- cubic Zr<sub>3</sub>TiO<sub>8</sub> in P-43m, biaxially strained by +2.4% in the (001) plane, cell otherwise fixed: GGA-PBEsol computed bandgap energy 3.3 eV
- rhombohedral InGa<sub>6</sub>As<sub>6</sub>Sb in R3m, at p = 2 GPa: HSE computed bandgap energy 0.5 eV
- orthorhombic TaSe<sub>5</sub> in Cmcm: HSEsol computed bandgap energy 0.0 eV
- B2 RhFe in Pm-3m, lattice parameters set to RhGa values: r²SCAN computed bandgap energy 0.0 eV
- rhombohedral Hf<sub>3</sub>ZrFe<sub>8</sub> in R3m: HSE computed bandgap energy 0.0 eV
- rhombohedral Nb<sub>2</sub>AuAl<sub>3</sub> in R-3m, lattice parameters set to Nb<sub>2</sub>NiAl<sub>3</sub> values: HSE computed bandgap energy 0.0 eV
- tetragonal Ta<sub>4</sub>Rh<sub>5</sub>P<sub>5</sub> in I-4, at p = 4 GPa: PBE0 computed bandgap energy 2.3 eV
- orthorhombic MgHg<sub>5</sub>S<sub>6</sub> in C222: BEEF-vdW (remark: doubtful: the gap is so narrow that the bands may be crossed or inverted) computed bandgap energy 0.1 eV
- orthorhombic GaAl<sub>7</sub>As<sub>8</sub> in Pmm2: B1WC computed bandgap energy 2.1 eV
- trigonal TlPtSbO<sub>6</sub> in P312: HSE computed bandgap energy 1.7 eV
- orthorhombic InB<sub>3</sub>AsSb<sub>3</sub> in Amm2: HSE computed bandgap energy 0.6 eV
- trigonal In<sub>3</sub>BP<sub>3</sub>As in P3m1: r²SCAN computed bandgap energy 0.0 eV
- hexagonal LaYNi<sub>4</sub>Ga<sub>2</sub> in P-6m2, +2.4% (0001) biaxial strain: DFT-LDA computed bandgap energy 0.0 eV
- rhombohedral Ba<sub>4</sub>TiSn<sub>2</sub>RuO<sub>12</sub> in R-3m: r²SCAN (remark: doubtful) computed bandgap energy 0.8 eV
- tetragonal BeZnPb<sub>2</sub>As<sub>4</sub> in I-42m, lattice parameters set to BeZnSn<sub>2</sub>As<sub>4</sub> values: HSE computed bandgap energy 0.0 eV
- Li2Si3O7 in Pbcm, -0.8% uniaxial strain along [100]: HSE computed bandgap energy 7.2 eV
- orthorhombic Bi<sub>2</sub>SbSe<sub>4</sub> in Imma, lattice parameters set to Bi<sub>2</sub>SbTe<sub>4</sub> values: r2SCAN+SOC computed bandgap energy 0.0 eV
- triclinic C<sub>14</sub>N<sub>2</sub>H<sub>6</sub>TeSe in P1: DFT-LDA computed bandgap energy 1.5 eV
- HfSn3S6Se2 in P3m1: DFT-LDA computed bandgap energy 0.3 eV
- dimorphite (As<sub>4</sub>S<sub>3</sub>), +1% (001) biaxial strain: mBEEF computed bandgap energy 2.6 eV
- rhombohedral In<sub>2</sub>PbMnCl<sub>6</sub> in R-3: HSE computed bandgap energy 3.4 eV
- Zn2SbV3O8 in R-3m: PBEsol+DMFT (remark: not the ground state) computed bandgap energy 0.0 eV
- Ag3Cd2SbO6 in C2/m: GGA-PBEsol (remark: doubtful: the gap is so narrow that the bands may be crossed or inverted) computed bandgap energy 0.1 eV
- alpha-SnSe in Pnma, -0.75% strain applied along the [001] axis: r2SCAN+rVV10 computed bandgap energy 0.9 eV; vs experiment: unstrained SnSe (B29, Pnma): band gap 0.88 eV
- Fe6GaIn in P4/mmm: LDA (VWN) computed bandgap energy 0.0 eV
- URhSn5 in P4/mmm: HSEsol computed bandgap energy 0.0 eV
- monoclinic HfSn<sub>2</sub>S<sub>2</sub>Se<sub>4</sub> in Cm: HSE06+D3 computed bandgap energy 1.2 eV
- rhombohedral CaRuPb<sub>2</sub>O<sub>6</sub> in R3, R3 ordering, 43% unlike pairs: HISS (remark: doubtful) computed bandgap energy 0.4 eV
- tetragonal Zr<sub>3</sub>ZnIn<sub>2</sub> in P4/mmm: HSE computed bandgap energy 0.0 eV
- monoclinic HgSiSe in P2<sub>1</sub>/m: HSE computed bandgap energy 0.0 eV
- double perovskite Sr<sub>2</sub>AlTaO<sub>6</sub>, +1% strain applied along the [110] axis: r²SCAN computed bandgap energy 4.1 eV
- cubic Sr<sub>2</sub>LuFeO<sub>6</sub> in Fm-3m, biaxially strained by +2% in the (001) plane, cell otherwise fixed: TM (remark: not the ground state) computed bandgap energy 0.3 eV